Computed values

[PBEsol+SOC] BaZn intermetallic [Pm-3m, no. 221]: mean atomic volume = 32.0 Å3/atom
[rVV10] ZnBiI [Cmcm], +0.8% uniaxial strain along [001]: mean atomic volume = 37.0 Å3/atom
[DFT-PBEsol] Mg3 S3 Se2 Zn2 [R3m, no. 160], [1-100] axis strained uniaxially by -2.25%: mean atomic volume = 22.3 Å3/atom
[DFT-r2SCAN] As4 Ga5 P1 [I-4, no. 82]: heat of formation = -0.47 eV atom⁻¹
[DFT-HSE06] FeZn2Cu intermetallic [P4/mmm, no. 123] (remark: without LO-TO splitting): ω_max(Γ) = 226 cm^-1
[DFT-r2SCAN] wurtzite MgTe [P63mc], -2% uniaxial strain along [11-20]: total (electronic + ionic) dielectric constant = 7.3 [measured: unstrained MgTe (β, wurtzite, P63mc): static permittivity = 6.1]
[DFT-PBEsol] TaWIr6 [P4/mmm]: heat of formation = -0.49 eV atom⁻¹
[PET-MAD-S 1.6 (machine-learned potential)] N1 Nb1 S1 [Immm, no. 71]: bulk elastic modulus = 137 GPa
[vdW-DF-cx] Rb2CdF6 (rubidium cadmium fluoride) [Fm-3m, no. 225] (remark: doubtful: a missing or small moment may come from starting with too little spin, or none): density of states within about 0.2 eV of the Fermi energy = 1.004 states/eV per atom
[r2SCAN+rVV10] BaSr2Mn2O8 (barium strontium manganese oxide) [R3m, no. 160]: heat of formation = -2.60 eV atom⁻¹
[DFT (LDA)] BaPtSb (barium platinum antimonide) [P-6m2, no. 187]: mean atomic volume = 28.1 Å3/atom
[DFT-PBEsol] Al1 H1 Rb1 Sb1 [R3m, no. 160]: polycrystalline shear modulus in the Voigt-Reuss-Hill approximation = 17.08 GPa, E_Hill = 42.47 GPa, single-crystal elastic constant C11 = 63.00 GPa, single-crystal elastic constant C12 = 23.81 GPa, single-crystal elastic constant C13 = 10.36 GPa